First-principles data

PBE0-D3(BJ)//ωB97X-D3(BJ) run on the gas-phase oxidative addition IrCl(CO)3 + HCl → IrHCl2(CO)3 (remark: the same calculation in ωB97M-V missed its lab check on transition metals' reaction enthalpies; the path may end in a higher isomer of the product) finished: enthalpy change from reactants to products at 298 K = -20.0 kJ/mol
ωB97M(2)//PBE0-D3(BJ) run on gas-phase reaction Al(CH3CH(CH2)CH3)2F → AlH(CH3CH(CH2)CH3)F + CH3C(CH2)CH3 (remark: the same calculation in ωB97M-V missed its lab check) finished: molar enthalpy of reaction at 298 K = 107.0 kJ/mol
CCSD(T)//PBE0-D3(BJ) run on gas-phase reaction AsMe3 + H2O → AsMe2(OH) + CH4 (remark: not checked against measurements) finished: reaction enthalpy change, ΔH_rxn (298 K) = -21.4 kJ/mol
PBE0-D3(BJ) run on gas-phase reaction Ru(EtCp)2 → Ru(cyclo[C(CH2)CHCHCHCH])(EtCp) + CH3 (remark: not checked against measurements) finished: molar enthalpy of reaction at 298 K = 328.5 kJ/mol, entropy change on reaction at a temperature of 298 K and a pressure of 1 bar = 178 J/(mol K)
ωB97M(2)//PBE0-D3(BJ) run on the gas-phase reaction SiH3CH3 → CH3 + SiH3 (remark: not checked against measurements) finished: molar enthalpy of reaction at 298 K = 376.8 kJ/mol
ωB97M-V//PBE0-D3(BJ) run on gas-phase reaction Al(N(CH3)2)(C2H5)2 → Al(N(CH3)2)(C2H5)(CH2) + CH3 (remark: not checked against measurements) finished: molar enthalpy of reaction at 298 K = 343.7 kJ/mol
r2SCAN-D4//ωB97X-D3(BJ) run on gas-phase oxidative-addition reaction [Ir(acac)(CO)2] + HI → [IrH(acac)I(CO)2], acac: acetylacetonate (remark: the same calculation in ωB97M-V missed its lab check on transition metals' reaction enthalpies; the path may end in a higher isomer of the product) finished: enthalpy change from reactants to products at 298 K = -77.9 kJ/mol
PBE0-D3(BJ) run on gas-phase reaction SiF4 + H2O → SiF3(OH) + HF finished: reaction enthalpy change, ΔH_rxn (298 K) = 27.2 kJ/mol, reaction entropy at a temperature of 298 K and a pressure of 1 bar = 17 J/(mol K)
ωB97M-V//ωB97X-D3(BJ) run on gas-phase abstraction pathway from Zn(CH3)2 + CH3 to Zn(CH2)(CH3) + CH4 finished: enthalpy change from reactants to products at 298 K = -19.5 kJ/mol, Gibbs free energy change for the reaction at 100 °C and 1 bar = -18.9 kJ/mol, Gibbs free energy change for the reaction at 200 °C and 1 bar = -18.6 kJ/mol, Gibbs free energy change for the reaction at 300 °C and 1 bar = -18.2 kJ/mol, Gibbs free energy change for the reaction at 400 °C and 1 bar = -17.7 kJ/mol
PBE0-D3(BJ)//ωB97X-D3(BJ) run on formation of RhHClI(CO)2 from RhCl(CO)2 and HI by gas-phase oxidative addition (remark: the same calculation in ωB97M-V missed its lab check on transition metals' reaction enthalpies) finished: enthalpy change from reactants to products at 298 K = -74.6 kJ/mol
r2SCAN-D4//PBE0-D3(BJ) run on gas-phase reaction Ge(OEt)4 + NH3 → Ge(NH2)(OEt)3 + EtOH (remark: not checked against measurements) finished: reaction enthalpy change, ΔH_rxn (298 K) = 30.1 kJ/mol
ωB97M-V//ωB97X-D3(BJ) run on the gas-phase ligand exchange Si(CH3)3(N(CH3)2) + BH3 → SiH(CH3)3 + BH2N(CH3)2 (remark: not checked against measurements) finished: enthalpy change from reactants to products at 298 K = -109.8 kJ/mol, Gibbs free energy change for the reaction at 100 °C and 1 bar = -110.7 kJ/mol, Gibbs free energy change for the reaction at 200 °C and 1 bar = -111.3 kJ/mol, Gibbs free energy change for the reaction at 300 °C and 1 bar = -111.9 kJ/mol, Gibbs free energy change for the reaction at 400 °C and 1 bar = -112.5 kJ/mol